[r²SCAN] underdense amorphous InGaZnO4 of density 5.53 g/cm³, O atom (bonded to 2 In and 2 Ga; 3.88 Å from the defect) at an O vacancy holding two H (charge +2; as one H on metal and a hydroxyl; the missing O was bonded to 2 In, 1 Ga and 1 Zn; nearest metals Ga at 1.7 Å, Zn at 2.0 Å, In at 2.6 Å, In at 2.9 Å and Ga at 3.1 Å) (remark: not checked against measurements; a learned potential made the glass; without the cell's charged background, about 0.2 eV higher per unit of positive charge; with the core hole its sign may differ): initial-state O 1s core-level binding energy shift relative to the O average in the defect-free film = 0.19 eV, O 1s BE shift (initial state only, same atom, defective minus pristine) = 0.12 eV